Simulation summary

HISS gives alpha″-Fe8N a calculated energy gap of 0.00 eV.
r²SCAN predicts that the (0 0 1) facet of potassium manganese chloride (#11) (8.0 Å slab) (remark: not the ground state) has a calculated energy gap of 3.05 eV.
HSE06 predicts that CdGeIn2Se4 (#121) has a calculated energy gap of 0.51 eV.
LDA gives VOs (Pm-3m) a calculated energy gap of 0.00 eV.
PBEsol+DMFT predicts that the (100) surface of SrFeB (P4/nmm) (5.5 Å film) has a calculated energy gap of 0.00 eV.
HISS gives the (0 0 1) facet of AlBTa (#63) (6.2 Å slab) a calculated energy gap of 0.00 eV.
TASK predicts that CuMg4Se5 (#71) has a calculated energy gap of 0.00 eV.
GGA-PBEsol gives the (0 0 1) facet of Cl4ErNa (#13) (6.8 Å slab) (remark: doubtful) a calculated energy gap of 0.55 eV.